[DFT (r2SCAN)] orthorhombic Hf3NbCN3 in Amm2, No. 38, (001) in-plane biaxial strain of -1.5%: theoretical band gap = 0.00 eV
[DFT (r2SCAN)] LaAlTiO5 in C2/c: ΔEf = -3.49 eV/atom